Simulation summary

amorphous In-Ga mixed oxide with a molar In-to-Ga ratio of 1:2, O atom (bonded to 1 In and 2 Ga; 2.85 Å from the defect) at interstitial H (charge -1; as H on metal; nearest metals In at 1.8 Å, Ga at 2.1 Å, Ga at 3.1 Å, Ga at 3.4 Å and Ga at 3.7 Å); r²SCAN (remark: such values missed their lab check; a learned potential made the glass; usually not the lowest form at this charge); electric quadrupole coupling constant C_Q of the O-17 nucleus: 6.27 MHz; electric-field-gradient (EFG) asymmetry η: 0.20
substitutional Ag at the Co site 3.0 Å below the Co/Si-terminated CoSi(100) surface; RPBE on rescaled rev-vdW-DF2 geometries (remark: the same calculation in rev-vdW-DF2 missed its lab check on pure metals; the clean slab may be magnetic); Ag_Co defect formation energy (μ_Ag from solid Ag, μ_Co from ferromagnetic bulk Co): 2.64 eV
2×2-reconstructed GaN(0001) with N adatoms and H termination outside the reaction site, reaction CH3* → CH3(g) (desorption of a radical) at a surface N adatom, with an H-terminated Ga neighbour, 1.05 nm² supercell; RPBE//r²SCAN+rVV10 (remark: not checked against measurements); energy cost of desorption: 3.55 eV
the gas-phase ion-pair formation e⁻ + GeF4(NH3) → GeF3(NH3)⁺ + F⁻ + e⁻; PBE0-D3(BJ)//ωB97X-D3(BJ) (remark: not checked against measurements); thermochemical threshold E_th(0 K): 8.93 eV
bare GaN(11-20), reaction Si (adatom) + Ga (top layer) → Si (top layer) + Ga (adatom) (incorporation of an adatom), 1.14 nm² surface cell; RPBE//r²SCAN+rVV10 (remark: not checked against measurements); E_inc (negative = favorable): -2.05 eV
monoclinic HfO2 [#14], Ti_Hf-V_O associate, charge -2, spin 1, on the O site with 4 Hf at a mean 2.20 Å, about C1 symmetry, nucleus: O with 2 Hf at 1.98 to 2.06 Å and 1 Ti at 2.13 Å, 2.13 Å from the atom with the most spin; PBEsol on HSE06 geometries; ¹⁷O A_iso: 2.86 MHz; uniaxial hyperfine constant b of the oxygen-17 nucleus (A∥ = a + 2b): -0.66 MHz; ¹⁷O NQCC: -0.02 MHz; site spin magnetisation (Voronoi-cell integration): 0.022 electrons
the gas-phase dissociative ionization e⁻ + GaMeCl2 → GaCl2⁺ + CH3 + 2 e⁻; CCSD(T)//ωB97X-D3(BJ) (remark: not checked against measurements); thermochemical threshold E_th(0 K): 11.38 eV
amorphous In-Zn mixed oxide with a molar In-to-Zn ratio of 1:1, O atom (bonded to 2 In and 2 Zn; 3.76 Å from the defect) at an O vacancy (charge 0; the missing O was bonded to 1 In and 3 Zn; nearest metals In at 1.5 Å, Zn at 1.7 Å, Zn at 2.4 Å, Zn at 2.4 Å and In at 3.4 Å); HSE06 on r²SCAN geometries (remark: such values missed their lab check; a learned potential made the glass); electric quadrupole coupling constant C_Q of the O-17 nucleus: 3.55 MHz
Ga vacancy near the interface of Al2O3 on GaN(0001), 6.1 Å into the GaN from interface 1 (Ga-face (0001) GaN against Al2O3), site bonded to 4 N; r²SCAN (remark: one site in one model; the same calculation in HSE06 missed its lab check); effective correlation energy U for defect charge q = -1: 0.40 eV; effective correlation energy U for defect charge q = -2: 0.37 eV
acid hydrolysis reaction [BF3–F]⁻(aq) + H3O⁺(aq) (B–F cleavage), 3 extra explicit H2O, [etchant] = 1 M, direct route, no adduct; ωB97M-V/SMD//B3LYP-D4 (remark: this method missed its lab check); gas-phase electronic energy component of the Gibbs free energy of activation at 25 °C: -362.9 kJ mol⁻¹; continuum solvation contribution to ΔG‡ at 25 °C: 438.2 kJ mol⁻¹; zero-point correction to the Gibbs free energy barrier at 25 °C: -0.9 kJ mol⁻¹; thermal enthalpy part of the Gibbs energy barrier at 25 °C: 2.9 kJ mol⁻¹; −TΔS‡ at 25 °C: 42.0 kJ mol⁻¹
hydrogen-passivated Si0.5Ge0.5(100)-2×1 surface (one H on each dimer atom), C atom (in C5H3F6O2; bonded to H, O and 2 C) of reacted hexafluoroacetylacetone (enol) (turned into C5H3F6O2 (with H from the slab, on Si)), surface concentration Γ = 0.82 nm⁻²; r²SCAN on r²SCAN+rVV10 geometries (remark: one random arrangement of the alloy; other products may be lower); ground-state Bader charge of C: 0.52 e; atoms-in-molecules (AIM) charge on C with the core vacancy present and its charge counted: -0.53 e; screening electrons gained by the adsorbate with the core hole (Bader count, which overstates charge transfer): 0.17
cubic rocksalt (B1) Al0.83Sc0.17N with 12.5% gadolinium substitution on the cation sublattice, relaxed lattice parameters and positions (zero stress), one Al34Sc8Gd6N48 SQS, no configurational averaging; HSE06 on r²SCAN+rVV10 geometries (remark: not checked against measurements; 4f levels left out); VBM position with the wurtzite VBM as zero, anion-aligned: 1.01 eV; ΔCBM vs. wurtzite, anion alignment: -1.00 eV